| Formula | System | Functional | Remark | Arrhenius activation energy of the reaction from the adsorbed state (250 °C) [eV] | Log10 of the rate constant of the reaction from the adsorbed state in s⁻¹ (250 °C) | Log10 of the reaction probability per collision (250 °C) |
|---|---|---|---|---|---|---|
| amorphous SiO2 with 4.1 OH per nm² | reaction [C2H3O2]* + Ru(cymene)(chd) → [C2H3O2]Ru(cymene)* + chd (Ru(cymene)(chd) = (1,3-cyclohexadiene)(p-cymene)ruthenium) at a full inhibitor layer of acetic acid (bound by AcOH + OH* → C2H3O2* + H2O; 3.4 per nm²), 1.45 nm² cell, gas at 10 Pa | transition-state theory on rev-vdW-DF2//r²SCAN+rVV10 | not checked against measurements; from a constrained structure, not a true saddle; one patch of a glass that a learned potential made; the products lie above the transition state; the slab has a lower form; with estimated vibrations | 2.90 | -15.7 | -29.7 |